Computed values

[r2SCAN+rVV10] MnSnTe4 [P2/m]: density of states at the Fermi level with spin-orbit coupling = 0.45 per eV per atom
[r²SCAN] CrRh5Ir2 [I4/mmm]: density of states at the Fermi level with spin-orbit coupling = 0.94 per eV per atom, E_coh with spin-orbit coupling = 5.40 eV atom⁻¹
[r²SCAN] Hf2Co3Ni [R-3m]: density of states at the Fermi level with spin-orbit coupling = 0.69 per eV per atom, E_coh with spin-orbit coupling = 5.40 eV atom⁻¹
[r²SCAN] CaLaSn6 [P4/mmm]: density of states at the Fermi level with spin-orbit coupling = 0.47 per eV per atom